Simulation summary

Q: What does PBEsol give for K2Nb4O11 (space group P1)?
A: The bulk modulus B$_{0}$ is 138 GPa.

Q: What does r2SCAN+rVV10 give for V4Pd (space group I4/m)?
A: The bulk modulus B$_{0}$ is 207 GPa.

Q: What does r2SCAN give for MoTcP$_{2}$ (space group P$\bar{6}$m2)?
A: The bulk modulus B$_{0}$ is 235 GPa.

Q: What does r2SCAN give for LiMn4Pt3 (space group Pmmm)?
A: The bulk modulus B$_{0}$ is 135 GPa.

Q: What does r2SCAN+rVV10 give for B3 aluminum phosphide?
A: The bulk modulus B$_{0}$ is 92 GPa.
As measured, it has a bulk modulus of 95 GPa.

Task: estimate the r2SCAN result for D022 TiAl3 (space group I4/mmm).
Answer: bulk modulus B$_{0}$ 116 GPa
In the lab, it shows a bulk modulus of 105.6 GPa (tI8, polycrystal, average of single-crystal constants).

Task: estimate the r2SCAN result for Cs$_{2}$PtH$_{6}$ (space group Fm$\bar{3}$m).
Answer: bulk modulus B$_{0}$ 14 GPa

Task: estimate the r2SCAN result for MnCoB$_{2}$ (space group Pmc2$_{1}$).
Answer: bulk modulus B$_{0}$ 257 GPa